compound & symmetry & case & functional & remark & result \\
\hline
O vacancy with added F near the interface of orthorhombic Hf0.5Zr0.5O2(100) on amorphous SiO2 & - & 5.7 Å into the amorphous SiO2 from interface 1 & TASK & one site in one model; the same calculation in HSE06 missed its lab check & ε(+1/0) − E_VBM (orthorhombic Hf0.5Zr0.5O2) 3.07 eV \\
BPSG with an atomic ratio B:P:Si = 3:2:14 (modeled as Si28B6P4O75) & - & reaction P=O + H2 → P(H)-OH of one molecule with one P=O bond, at one 1.45 Å bond picked as typical, with the attacked P bonded to O at 1.45, O at 1.56, O at 1.56 and O at 1.58 Å, and the double bond's O to 1 P, at the transition state & r2SCAN+rVV10 & the glass is a bond-switching model & imaginary frequency ν‡ with the rest of the glass network frozen 1159 cm^-1; distance from the attacked P to the double bond's O 1.54 Å; distance between the attacked P and the attacking H of the molecule 2.00 Å; distance between the attacking H of the molecule and the transferred H 1.20 Å; d(O–H) between the double bond's O and the transferred H 1.11 Å \\
(101) surface of α-cristobalite SiO2 with 4.9 Q³ silanols/nm² & - & band of the antisymmetric C-H stretch of CH3 bonded to Mo (one mode per cell) at the reacting site after the step O-MoCl4* + AlMe3 → O-MoMeCl3* + AlMe2Cl (earlier: MoCl5 binds at O-H and loses Cl as HCl), 1.6 nm² cell & r2SCAN+rVV10 & such values missed their lab check in r2SCAN+rVV10; the product may have lower forms & harm. freq. 3159 cm^-1; anharmonic frequency (Morse estimate) 3032 cm^-1; harmonic vibrational frequency upon H-to-D isotopic substitution 2344 cm^-1 \\
the reaction Rh(EtCp)(cod)* → Rh(cod)* + (EtCp)* on Rh(111) precovered with 5.7 NH per nm² & - & 1.57 nm² cell, cod: 1,5-cyclooctadiene & rev-vdW-DF2 & this method missed its lab check on clean surfaces' barriers; the clean surface's value is doubtful; the saddle is mainly another motion than the bond's breaking; it binds differently on the clean surface & ΔEa,app (covered − clean), with gas-phase reference states 1.15 eV \\
adsorbate-free RuO2(110) & - & ordered monolayer of the alcohol C12H26O (R-OH → RO* + H*, R = dodecyl, H* on a surface anion), 5.1 molecules per nm², 2 per cell & r2SCAN+rVV10 on rev-vdW-DF2 geometries & this kind of calculation missed its lab check; r2SCAN+rVV10's magnetism here may be an artefact; such changes were mostly too negative; protons moved, so the layer isn't quite the equation's product; without spin, though the layer may be magnetic & work function difference (coated minus uncoated) -1.33 eV \\
a-GaZnO (Ga:Zn = 1:1) & - & Ga atom (with a share of the trapped electrons; neighbours O at 1.89, 1.89 and 1.95 Å; nearest metal Ga at 2.64 Å; 1.67 Å from the defect) at an O vacancy (charge 0; the missing O was bonded to 3 Ga; nearest metals Ga at 1.6 Å, Ga at 1.7 Å, Ga at 2.4 Å, Zn at 3.0 Å and Zn at 3.4 Å) & r2SCAN & such values missed their lab check; a learned potential made the glass & C_Q (e²qQ/h) of ⁷¹Ga -16.4 MHz; quadrupolar asymmetry parameter ηQ 0.56 \\
Si-terminated TaSi2(10-12) with one Ta atom 3.3 Å below the surface replaced by Nb & - & - & rev-vdW-DF2 & this method missed its lab check on pure metals & E_sub (Nb replacing Ta, solid Nb and Ta as references) -0.22 eV; segregation energy relative to the equivalent site 4.2 Å below the surface (negative if this site is favored) 0.01 eV \\
bare Ru(0001) & - & ordered monolayer of the phosphonic acid C6H2F5O3P (R-PO(OH)2 → RPO3H* + ½ H2, R = pentafluorophenyl), 2.65 molecules per nm², 1 per cell & r2SCAN+rVV10 on rev-vdW-DF2 geometries & this kind of calculation missed its lab check; such changes were mostly too negative & work function difference (coated minus uncoated) -0.80 eV \\
isolated slab with 6 metal-atom layers built from bulk ferroelectric Pca21 Hf0.5Zr0.5O2 in the (001) orientation & - & polar axis c, Hf and Zr in alternate planes, with 1 × (O replaced by 2 Cl) on each face per 26 Å² cell, faces named by its polarization as cut & r2SCAN on r2SCAN+rVV10 geometries & not checked against measurements; the film left that phase as it relaxed, and what it became depends on the search; rough, as the bare film leaves this phase & energy of the exchange reaction between the bare film and HCl, evolving H2O, per O replaced by 2 Cl (negative if exothermic) -0.661 eV \\
amorphous In-Ga-Zn oxide (In:Ga:Zn = 1:3:6) & - & O atom (neighbours Ga at 1.88 Å (which has 4 O), Zn at 2.06 Å (4 O), Zn at 2.09 Å (4 O), In at 2.17 Å (5 O); 2.38 Å from the defect) at an O vacancy (charge +2; the missing O was bonded to 1 Ga and 3 Zn; nearest metals Zn at 2.2 Å, Ga at 2.3 Å, Zn at 2.5 Å, Zn at 2.6 Å and Ga at 3.1 Å) & LAK ΔSCF on r2SCAN geometries & not checked against measurements; a learned potential made the glass; includes a lasting rearrangement of the glass; without the cell's charged background, about 0.2 eV higher per unit of positive charge & O 1s core-level shift (CLS) from the mean O binding energy in the pristine film 0.54 eV \\
TiSi & Pnma & free-standing 1.02 nm diameter [010] nanowire, 20 atoms per repeat, as Ti10Si10, 300 K, current along the wire & r2SCAN & not checked against measurements; magnetic here, unlike the bulk, perhaps spuriously; another spin state competes & ballistic conductance Gb with EF shifted by -0.2 eV 4.02 G₀; ballistic conductance Gb with EF shifted by -0.1 eV 2.58 G₀; ballistic conductance Gb with EF shifted by +0.1 eV 2.95 G₀; ballistic conductance Gb with EF shifted by +0.2 eV 2.59 G₀ \\
isolated slab with 6 metal-atom layers built from bulk ferroelectric Pca21 Hf0.5Zr0.5O2 in the (111) orientation & - & polar axis c, Hf and Zr in alternate planes, with 1 × (OH⁻ added on the positive face and H⁺ added on the negative face), doped with 1 Ge for Hf per 45 Å² cell, dopants in the outermost cation layer at the polarization's negative face & one-shot HSE06 on r2SCAN+rVV10 orbitals and geometries & not checked against measurements; includes a lasting rearrangement of the host; sensitive to the arrangement of H; the k-mesh can miss a band edge & ionisation potential at the positive polar surface 7.35 eV; ionisation potential at the negatively polarised face 6.75 eV; electron affinity (positive polarization face) 2.50 eV; electron affinity of the negative polar surface 1.91 eV; calculated bandgap (counting any surface states) 4.84 eV \\
the reaction Ir(hfac)(CO)2* → Ir(CF3C(O)CC(CF3)O)(CO)2* + H* on Ir(111) precovered with 23.0 B per nm² & - & 1.61 nm² cell, hfac: hexafluoroacetylacetonate & harmonic transition-state theory on optB88-vdW//rev-vdW-DF2 & the same calculation in rev-vdW-DF2 missed its lab check on clean surfaces' barriers; the surface itself rearranges; the layer rearranges into a higher form than its reference, and a lower one may exist; the layer has a lower arrangement that the search missed; the search may have missed a lower arrangement of the layer; may be too fast, as any rise to the separated fragments isn't counted & log₁₀ of the forward rate constant kf (s⁻¹) at 200 °C -6.9; log₁₀ of the forward rate constant kf (s⁻¹) at 300 °C -3.3; log₁₀ of the forward rate constant kf (s⁻¹) at 400 °C -0.7 \\
4H-SiC & P63mc & O on C's site next to Ti on Si's site, 4H polytype, charge -1, spin 1/2, on the hexagonal site of C and the quasi-cubic site of Si, about Cs symmetry & PBEsol on HSE06 geometries & - & total net spin on carbon atoms 0.14 electrons; total net spin on oxygen atoms 0.01 electrons; total net spin on silicon atoms 0.20 electrons; total net spin on titanium atoms 0.65 electrons \\
an O vacancy near the interface of amorphous Al2O3 on β-Ga2O3(-201) & - & 3.1 Å into the amorphous Al2O3 from interface 1, at a site bonded to 3 Al & HISS & one site in one model; a lower structure may be missing; the same calculation in HSE06 missed its lab check & effective correlation energy U (negative for negative-U behavior), charge state +1 -0.86 eV \\
non-crystalline HfO2 with 6.7 F atoms per square nanometre & - & ligand transfer F* + BBr3 → Br* + BFBr2, which hands Br to a top Hf atom (originally bonded to 5 F and 1 O), 1.19 nm² cell & rev-vdW-DF2//r2SCAN+rVV10 & r2SCAN+rVV10 missed its lab check on barriers; no saddle was found; one patch of a glass that a learned potential made; the surface is metastable, as it has a lower form & forward activation barrier starting from the adsorbed reactant 0.64 eV \\
epi-Si0.5Ge0.5 on (001) Si with no strain relaxation & - & Si atom (bonded to 1 H at 1.61 Å, 1 Si at 2.31 Å and 3 Ge at 2.36 to 2.62 Å; bonded to the added H; 8.0 Å into the Si0.5Ge0.5 from the other interface) at interstitial H (charge -1; 7.9 Å into the Si0.5Ge0.5 from the interface) in a stack & r2SCAN ΔSCF on HSE06 geometries & atoms' shifts narrowly missed their lab check; one small model of the interface; the frozen core made Si's shifts 12% too large in test molecules & Si 2p BE shift vs. the same atom without the defect -0.47 eV \\
Gd-substituted wurtzite GaN (33.3% cation-site substitution) & - & (0001) film at 0% biaxial strain, one quasi-random Ga32Gd16N48 cell, uniform polarization reversal through the layered hexagonal structure & HSE06 on r2SCAN+rVV10 geometries & not checked against measurements & energy barrier to polarisation reversal, ΔEb 352.5 meV per formula unit \\
adsorbate-free Mo(110) & - & surface Mo atom (bonded to 10 Mo, and to O and S of the adsorbate; 0.1 Å above the adsorbate-free surface's top heavy atom; one of 2 alike) beside reacted SO2 (split into 2 × O (on Mo) and S (on Mo)), coverage 0.89 per nm² & r2SCAN ΔSCF on r2SCAN+rVV10 geometries & other products may be lower & Mo 3d5/2 binding energy (referenced to the Fermi level, calibrated to one measured line) 228.02 eV; Mo 3d5/2 binding energy shift relative to the substrate peak 0.13 eV; ΔBE_initial(Mo 3d5/2) vs. substrate peak 0.28 eV; final-state contribution to the Mo 3d5/2 core-level shift relative to the substrate peak -0.15 eV \\
a-Si3N4 terminated by F (4.3 nm⁻²) and NH (4.3 nm⁻²) & - & Hf atom (bonded to 4 Cl, and to N of the surface) of intact adsorbed HfCl4, coverage 0.86 per nm² & r2SCAN on r2SCAN+rVV10 geometries & one small patch, and a learned potential made the glass; the surface is metastable, as it has a lower form & Hf Bader charge (ground state) 2.38 e; Q_Bader of Hf (final state, incl. core-hole charge) 2.38 e; extra electrons in the adsorbate's Bader volumes with the core hole relative to the ground state (overestimate of charge transfer) 0.16 \\
adsorbate-free Co(0001) & - & O atom (bonded to C, and to Co of the surface; one of 2 alike) of intact adsorbed tricarbonyl(1,3-cyclohexadiene)ruthenium, coverage 1.19 per nm² & RPBE ΔSCF on r2SCAN+rVV10 geometries & its lab check passed, but had no case like this & O 1s binding energy (referenced to the Fermi level, calibrated to one measured line) 530.80 eV \\
cubic RuSi & No. 221 & point defect Ta_Si & r2SCAN & not checked against measurements; may not be converged with the cell's size & heat of solution of tantalum (references: bulk Ta and bulk Si) 0.74 eV \\
bare Pd(111) & - & C atom (bonded to 3 H and N; one of 4 alike) of intact adsorbed SiMe2(NMe2)2, coverage 0.95 per nm² & r2SCAN+rVV10 & - & minimum C–H bond length 1.09 Å; d_max(C–H) 1.10 Å; d_C-N 1.48 Å; height above the topmost non-hydrogen atom of the adsorbate-free surface 2.8 Å \\
H3PO4 attack on a Sn(OH)3-OSn(OH)3 cluster representing SnO2 with Sn–O bond rupture in aqueous medium & - & 4 further explicit waters, etchant at 1 mol/L, a path on which the metal first binds the new group & ωB97M-V/SMD//B3LYP-D4 & this method missed its lab check; no saddle was found, so a constrained structure stands in for it; includes the metal's uptake of water; the metal may hold too few waters; forms with a further bridge, which can be much lower, were left out & TS2 electronic energy (Sn-O bond breaks, vs. free reactants) -159.0 kJ mol⁻¹ \\